Computed values

[LAK] hcp holmium (remark: 4f moments left out): spin magnetic moment μS on the holmium atom = 0.38 μB; vs lab value: ordered moment 9.5 μB (hexagonal, for Ho, neutron diffraction)